cyclo[C(CH2CH3)(SiI2)CHCHCHCH]* on Si-terminated CoSi2(111) by rev-vdW-DF2 (remark: some starts fell apart, so it may be short-lived) => Bader net charge Q_ads -0.81 e, work function change upon adsorption at one adsorbate per 1.49 nm² -0.54 eV, highest harmonic vibrational frequency of the adsorbate 3105 cm^-1
Nb(NtBu)(NEt2)3 adsorbed on hydroxylated α-Al2O3(0001), with 15.3 bridging OH per nm², adsorbed without dissociation, 0.73/nm² by r2SCAN+rVV10 => sum of the net atomic Bader charges over the adsorbate 0.01 e, ΔE_vac on adsorption -0.19 eV
incoming Zn atom adsorbed on Ir(111) with 15.5 Zn per nm² already on the surface, slab area 1.03 × 10⁻¹⁴ cm² per cell by rev-vdW-DF2 => Bader net charge Q_ads 0.05 e, work function shift upon adsorption -0.27 eV, highest harmonic vibrational frequency of the adsorbate 99 cm^-1
Si-terminated PtSi(011) slab (axes b < a < c) carrying adsorbed CH2 by rev-vdW-DF2 => Bader net charge Q_ads -0.80 e, work function change upon adsorption at one adsorbate per 1.58 nm² -0.11 eV, highest harmonic vibrational frequency of the adsorbate 3103 cm^-1
Ta(CH3O)3 adsorbed on the N-terminated (10-11) surface of ε-TaN by rev-vdW-DF2 => Bader net charge Q_ads -0.11 e, work function change upon adsorption at one adsorbate per 1.12 nm² -1.10 eV, highest harmonic vibrational frequency of the adsorbate 3016 cm^-1
SiH2CH3 on a ScSi(010) surface terminated by both Sc and Si atoms (indexed with c < a < b) by rev-vdW-DF2 (remark: the program warned about an electronic state) => Bader net charge Q_ads -0.67 e, work function change upon adsorption at one adsorbate per 1.16 nm² 0.53 eV, highest harmonic vibrational frequency of the adsorbate 3010 cm^-1
SiHCl on Rh(111) by rev-vdW-DF2 => Bader net charge Q_ads 0.57 e, work function change upon adsorption at one adsorbate per 1.01 nm² -0.16 eV, highest harmonic vibrational frequency of the adsorbate 2110 cm^-1
atomic F adsorbed on amorphous SiO2 with 2.1 OSiMe3 and 2.1 OH per nm², 0.69 adsorbates per nm² by r2SCAN+rVV10 (remark: one small patch, and a learned potential made the glass; the surface is metastable, as it has a lower form; at best metastable, as a reacted form is lower in r2SCAN+rVV10; a bond of the surface opens) => sum of the net atomic Bader charges over the adsorbate -0.86 e, ΔE_vac on adsorption 0.20 eV, unsigned net spin moment of the adsorbate by Hirshfeld population analysis 0.00 Bohr magnetons